[one-shot HSE06 on r2SCAN+rVV10 orbitals and geometries] unsupported 5-cation-layer HfO2 (101) slab cleaved from the tetragonal P42/nmc phase, indexed on a 3.6 × 3.6 × 5.2 Å cell, with 4 × (O replaced by 2 F) on each face per 45 Å² cell (remark: not checked against measurements): energy of the crystal that it was cut from relative to the bulk monoclinic (P21/c) phase = 155.5 meV per cation